Simulation summary

ilmenite-type zinc metatitanate (R-3), (11-20) surface plane, 10.1 Å thick by PBE -> ionization potential 7.02 eV
SnPb3O4 (I4mm), Cu_Sn center, 1 out of 4 by r2SCAN+rVV10 -> net spin moment of the cell 1 μB, largest spin moment on one atom 0.622 μB
4H-silver (P6_3/mmc), (10-10) surface plane, 10.2 Å thick by EAM (force field) -> surface energy 0.66 J/m² [experiment: Ag (Fm-3m): mean surface energy = 1.13 J/m² (solid-vapor interface)]
hafnium nitride (P6_3/mmc), (10-10) surface plane, 10.8 Å thick by SevenNet-0 (machine-learned potential) -> surface energy 1.94 J/m²